With r²SCAN, we obtain for a (111)-oriented film of CoPt3 (roughly 11 Å in thickness, outermost Co sites occupied by Zn) an electronic density of states near the Fermi level (within about 0.2 eV) of 0.888 states/eV per atom, a spin polarisation near the Fermi level of -16.35 % and a max. atomic spin moment ms of 2.271 μB.

Calculations on Sr2Ag6Sn (space group P-3m1) with vdW-DF2 yield an electronic density of states near the Fermi level (within about 0.2 eV) of 0.452 states/eV per atom.

With PBEsol, we obtain for the TaMnPt2(100) surface (space group I4/mmm) (t_film = 3.9 Å) (remark: doubtful) an electronic density of states near the Fermi level (within about 0.2 eV) of 0.955 states/eV per atom.

Calculations on CrIr2Pd (space group R-3m) with vdW-DF-C09 yield an electronic density of states near the Fermi level (within about 0.2 eV) of 0.857 states/eV per atom and an average Fermi velocity of 4.868 10⁵ m/s.